Computed values

Crystal	Space group	Case	Method	Result
Nb2Se3	P21/m	(010) surface, 6.9 Å film	PBE	specific surface energy 0.7 J m-2
ordered InP₀.₅As₀.₅	P3m1	-	r2SCAN	volume 27 Å^3/atom